monoclinic HfO2 [P21/c, #14], complex of a substitutional C impurity at the O site and a substitutional W impurity at the Hf site, charge +1, spin 1/2, on the O site with 4 Hf at a mean 2.20 Å, about C1 symmetry, nucleus: W with 6 O at 1.89 to 2.25 Å and 1 C at 1.91 Å, part of the defect, 1.91 Å from the atom with the most spin by PBEsol on HSE06 geometries (remark: transition-metal guests' couplings missed their lab check; this charge is never the stable one; the PAW potential made test molecules' isotropic parts too large; the isotropic part lacks core polarization) => isotropic ¹⁸³W hyperfine coupling a -19.7 MHz